Simulation summary

Formula & Case & Theory & Remark & Result \\
\hline
H-substituted O site in an a-Al2O3 stack with W(110) electrodes on both sides and 6.2 more O per square nanometre & 1.5 Å from the outermost atomic plane of the electrode at interface 1, coordinated by 1 Al and 3 W, 8.8×10¹³ cm⁻² & DFT (PBEsol) & one site in one model; the defect moves or rebonds away from this site & number of electrons donated to the metal gate by the defect, Bader partitioning 0.62; Bader partial charge of H -0.56 e \\
additional iridium atom in the amorphous Ru50Ti50 matrix & inserted into the largest voids, then relaxed, average over sites & RPBE on r2SCAN geometries & not checked against measurements; a learned potential made the glass & solution energy with bulk iridium as the reference state -0.90 eV; E_sol(TS) of the lowest-barrier hop, ref. bulk Ir 0.31 eV \\
glassy MgSiO3 & reaction Mg-O + H2O → Mg-OH + H-O of one molecule with one Mg-O bond, at one 3.04 Å bond picked as typical, with the attacked Mg bonded to 5 O, and the leaving O to 2 Si at angles of 77° and 149° to the bond & PBE0-D3(BJ) on r2SCAN+rVV10 geometries & the same calculation in r2SCAN+rVV10 missed its lab check on reaction energies; a learned potential made the glass; other bonds change too; the search is unsure in glasses with a metal; the attacked bond doesn't fully break; counted from a lower form of the glass & reaction energy ΔE referenced to the isolated molecule and the bare glass, negative if favorable 0.87 eV \\
a single Al adatom on Al(111) with Co in a quarter of its top layer & - & transition-state theory on PBEsol & not checked against measurements; the search for paths was incomplete; a lower route may have been missed; the adatom is partly embedded, or the surface buckles under it; probably depends on the cell's size; the clean slab's structure differs between functionals; the added element's arrangement is assumed & jump rate per path in the next-easiest direction after the easiest at 25 °C 1e-13 s⁻¹; jump rate per path in the next-easiest direction after the easiest at 100 °C 1.6e-08 s⁻¹; jump rate per path in the next-easiest direction after the easiest at 250 °C 0.013 s⁻¹; jump rate per path in the next-easiest direction after the easiest at 400 °C 25 s⁻¹ \\
gas-phase reaction As(NHMe)3 → As(NHMe)2 + NHMe & - & a collision-limit estimate on CCSD(T)//PBE0-D3(BJ) & not checked against measurements & log₁₀ of the upper-bound high-pressure-limit rate coefficient in s⁻¹ at 200 °C -10.5; log₁₀ of the upper-bound high-pressure-limit rate coefficient in s⁻¹ at 300 °C -5.2; log₁₀ of the upper-bound high-pressure-limit rate coefficient in s⁻¹ at 400 °C -1.6 \\
bond breaking in a free MnH molecule to give neutral Mn and H atoms & - & PBE0-D3(BJ)//ωB97X-D3(BJ) & not checked against measurements; a ground state's spin is unsure & ΔE_diss(0 K) 1.75 eV \\
the gas-phase dissociative electron attachment e⁻ + MgMe(NH2) → MgMe⁻ + NH2 & - & CCSD(T)//ωB97X-D3(BJ) & not checked against measurements & Eth (thermochemical, 0 K) 2.73 eV \\
(Al + F)-doped rutile TiO2 (8-f.u. cell, 1 Ti replaced with Al, 1 O replaced with F) & single-domain (110) film at 0 K, biaxial strain of +2%, lowest-energy atomic arrangement found, space group P1, ideal rutile basis with a ≤ b, constant-strain values & DFT-LDA & the same calculation in r2SCAN+rVV10 missed its lab check; the cell is polar, so this may be a frozen ferroelectric's response; r2SCAN+rVV10 missed a lab check of how strain shifts anatase's soft mode; undoped rutile TiO2 comes out much too soft & out-of-plane induced polarization at 1 MV/cm (softer sense) 6.89 μC cm⁻²; out-of-plane energy storage density at 1 MV/cm (softer polarity) 3.51 J/cm³ \\
amorphous InGaZnO4 & In atom (bonded to 6 O; 3.99 Å from the defect) at an O vacancy (charge 0; the missing O was bonded to 2 In and 2 Zn; nearest metals In at 1.4 Å, Zn at 1.8 Å, In at 2.4 Å, Zn at 2.8 Å and In at 3.8 Å) & LAK on r2SCAN geometries & such values missed their lab check, which had only other elements; a learned potential made the glass & C_Q (e²qQ/h) of ¹¹⁵In -174 MHz \\
4-atom Au cluster on bare W-terminated WC(0001) & not reacted with the substrate & r2SCAN+rVV10 & this method missed its lab check; a larger cell may hold a lower, longer shape & energy of the heaped or upright form less the flat-lying form 0.64 eV \\
Cu2O(100) surface bearing 5.6 bridging OH groups per nm², representing the native oxide of copper & reaction C6H11* + H2 → C6H12 + H* at a full inhibitor layer of 3-hexyne (bound by hexyne + H* → C6H11*; 2.8 per nm²), slab cell with a surface area of 1.43 nm² & r2SCAN+rVV10 & this method missed its lab check on layers' densities and losses; the gaseous product is hardly bound there & reaction energy before product desorption, relative to the separated reactants 0.62 eV \\
clean C54-TiSi2(001) surface & reaction Ru(tmm)(CO)3 → Ru(tmm)(CO)2* + CO* (Ru(tmm)(CO)3 = tricarbonyl(trimethylenemethane)ruthenium) at a full inhibitor layer of (dimethylamino)trimethylsilane (bound by SiMe3(NMe2) → SiC3H9* + C2H6N*; 1.3 per nm²), 10 Pa gas pressure, 1.57 nm² cell & transition-state theory on r2SCAN+rVV10 & not checked against measurements; from a constrained structure, not a true saddle; the inhibitors move aside, over an unknown barrier; the product can fall back, so it assumes a further step that takes 1 s; the slab has a lower form; with estimated vibrations & log10 of the site-normalized net reaction rate in s⁻¹ at 150 °C, with competing channels neglected -1.7; log10 of the site-normalized net reaction rate in s⁻¹ at 250 °C, with competing channels neglected -4.3; log10 of the site-normalized net reaction rate in s⁻¹ at 350 °C, with competing channels neglected -6.1 \\
clean m-ZrO2(-111) & etch step *ZrF2 + *O + HF(g) → *ZrF2-F + *O-H (HF splitting its H-F bond; once the site has reacted with 2 HF), A = 1.33 nm² per surface cell & r2SCAN+rVV10 & not checked against measurements & pre-reaction adsorption energy, negative for a bound state -1.00 eV \\
thermal ALD of molybdenum films on Mo(110) by sequential exposures to Mo(N(CH3)2)4 and N2H4 & doses: 10 Pa for 2 s then 100 Pa for 10 s, with 5 s purges & a mean-field microkinetic model on optB88-vdW//rev-vdW-DF2 (worse than guessing on published processes) & this model missed its lab check; the model has no sink for the precursor's carbon, so any that stays limits growth; saturation is unsure, as dense layers rebuild the surface; no growth of Mo, with solid MoC favoured; that may be false, as this functional puts deposition too far uphill & net per-cycle Mo growth at 400 °C 0.042 atoms/nm² \\
intermediate in the aqueous cleavage of the Si-O bond of Si(OPO(OH)2)(OSiH3)2-OSiH3 (a cluster model of SiO2) by OH⁻ & 3 further explicit waters, etchant at 1 mol/L, associative path; at this point: adduct & B3LYP-D4/C-PCM & - & Si–O(leaving group) distance 1.660 Å \\
Fe-doped tetragonal (P42/nmc) HfO2 with Fe on 12.5% of cation sites and compensating vacancies on 3.12% of O sites & zero external stress, random alloy modelled by one Hf28Fe4O62 SQS & HSE06 on r2SCAN+rVV10 geometries & not checked against measurements; the tetragonal cell is distorted, and is tetragonal only on average & offset of the highest occupied level from that of the polar Pca2_1 phase, aligned at the anions 0.02 eV; conduction-band offset relative to the polar Pca21 phase (anion-aligned) 0.03 eV \\